{"formula": "Mg4IrCu2", "sg": "R-3m, no. 166", "case": "(0001) facet, 7.0 Å film", "xc": "r²SCAN", "mean distance to the closest neighbouring atom [Å]": 2.585, "film thickness t from the outermost nuclear positions [Å]": 5.288, "shortest interatomic distance [Å]": 2.541}
{"formula": "Mg4CuO5", "sg": "I4/mmm", "xc": "HISS", "maximum local spin moment [Bohr magnetons]": 0.819}
{"formula": "MgIrZn2", "sg": "I-4m2, no. 119", "case": "(100) facet, 7.5 Å film", "xc": "r²SCAN", "computed E_g [eV]": 0.00}
{"formula": "InAl3N3P", "sg": "Pm, no. 6", "xc": "M06-SX", "computed largest spacing between adjacent energy levels near the Fermi level [eV]": 0.875, "computed gap between the highest occupied and lowest unoccupied levels [eV]": 0.875}
{"formula": "Sr2Cu2Zn", "sg": "Immm, no. 71", "case": "(100) facet, 6.3 Å film", "xc": "HISS", "workfunction [eV]": 2.66}
{"formula": "LaPdZnGa2", "sg": "I-4m2", "case": "(100) surface, 6.5 Å film", "xc": "r²SCAN+SOC", "density of states within about 0.2 eV of the Fermi energy [states/eV per atom]": 0.640}
{"formula": "Nb3Mo3PtAl", "sg": "R3", "xc": "r²SCAN+SOC", "density of states within about 0.4 eV of the Fermi energy [states/eV per atom]": 1.000}
{"formula": "SrSn2Se3", "sg": "P-3m1", "case": "(10-10) surface, 3.7 Å film", "xc": "WC", "ionization energy [eV]": 4.64}
{"formula": "Ta3AsP2", "sg": "P-6m2, no. 187", "xc": "MACE-MPA-0 (machine-learned potential)", "G_Hill [GPa]": 112.1, "polycrystalline Young's modulus (Hill) [GPa]": 282.5, "elastic stiffness coefficient c11 [GPa]": 298.6, "elastic stiffness coefficient c12 [GPa]": 126.8, "elastic stiffness coefficient c13 [GPa]": 136.1, "elastic stiffness coefficient c33 [GPa]": 385.8}
{"formula": "ordered YCu2Sn0.5Ge1.5", "sg": "C222, no. 21", "case": "zinc incorporated on the copper sublattice (ZnCu) (site 3 of 3), 1 in 12", "xc": "PET-OMAD-S (machine-learned potential)", "ΔE_sub [eV]": 0.35}
{"formula": "Pd6AgZn2", "sg": "Fmmm, no. 69", "xc": "r²SCAN", "cell volume per atom [A^3/atom]": 14.8}
{"formula": "BaYMnS4", "sg": "P2_1/m, no. 11", "xc": "HSE06", "density of states within about 0.4 eV of the Fermi energy [states/eV per atom]": 0.068, "spin polarization ratio near the Fermi energy [%]": 99.50, "maximum local spin moment [Bohr magnetons]": 3.654}
{"formula": "Fe3Al", "sg": "Fm-3m", "xc": "PBEsol", "density of states within about 0.4 eV of the Fermi energy [states/eV per atom]": 1.044, "spin polarization ratio near the Fermi energy [%]": -20.29, "maximum local spin moment [Bohr magnetons]": 2.329, "experiment": "ordered moment 2.14 μB (for Fe, Fe I site)"}
{"formula": "ordered Mo0.75W0.25Rh2", "sg": "Cm, no. 8", "xc": "SevenNet-0 (machine-learned potential)", "cell volume per atom [A^3/atom]": 14.6}
{"formula": "A15 V3Sn", "sg": "Pm-3n, no. 223", "xc": "LDA", "density of states within about 0.4 eV of the Fermi energy [states/eV per atom]": 1.374}
{"formula": "SnS2", "sg": "R-3m", "case": "Cr substituting for Sn (site 1 of 2), 1 in 12", "xc": "PET-OMat-S (machine-learned potential)", "remark": "doubtful: it includes the strain energy of another functional's geometry", "ΔE_sub [eV]": 0.00}